Task: estimate the r2SCAN+D3(BJ) result for C24H12 in P21/c (at 3 GPa) (remark: without LO-TO splitting).
Answer: highest zone-center phonon frequency 3258 cm-1

Q: What does MACE-MPA-0+D3(BJ) (machine-learned potential) give for CB4Cl6O in R3m (remark: doubtful: it relaxed to a cell whose proportions differ from the given one's by over 8%; without LO-TO splitting)?
A: The highest zone-center phonon frequency is 2123 cm-1.

Q: What does PET-OMat-S (machine-learned potential) give for Lu2Mg5Pr in I4/mmm, no. 139 (remark: without LO-TO splitting)?
A: The highest zone-center phonon frequency is 221 cm-1.

Q: What does PET-OMat-S (machine-learned potential) give for AlN5Nb3Zr in Imm2, no. 44 (remark: without LO-TO splitting)?
A: The highest zone-center phonon frequency is 614 cm-1.